Computed values

When a single Mo adatom at a close-packed Mo(110) step with Ti occupying half of the edge sites in alternation is calculated with DFT-PBEsol (remark: the same calculation in r2SCAN+rVV10 missed its lab check on barriers; the adatom is metastable, as it's lower once it enters or rearranges the surface; the added element's arrangement is assumed), the hopping barrier on the upper terrace is 0.712 eV, the hopping barrier along the step's foot is 0.739 eV, the barrier for descending the step by a hop, from its upper edge is 2.271 eV, the Ehrlich-Schwoebel barrier by a hop (descent saddle less terrace saddle) is 1.781 eV, the barrier for descending the step by exchange, from its upper edge is 0.680 eV and the Ehrlich-Schwoebel barrier by exchange (descent saddle less terrace saddle) is 0.189 eV. When Ir/Ir(111), single adatom at an A-type step with alternating Ir and Sb edge atoms is calculated with DFT-PBEsol (remark: the same calculation in r2SCAN+rVV10 missed its lab check on barriers; the adatom is metastable, as it's lower once it enters or rearranges the surface; it may sink or react before it hops; the added element's arrangement is assumed), the hopping barrier on the upper terrace is 0.318 eV, the hopping barrier along the step's foot is 0.881 eV, the barrier for descending the step by a hop, from its upper edge is 1.014 eV, the Ehrlich-Schwoebel barrier by a hop (descent saddle less terrace saddle) is 0.620 eV, the barrier for descending the step by exchange, from its upper edge is 0.263 eV and the Ehrlich-Schwoebel barrier by exchange (descent saddle less terrace saddle) is -0.131 eV.